At the r2SCAN meta-GGA level, GaLa3Te2 (space group Fddd) shows an E_form of -1.5 eV/atom.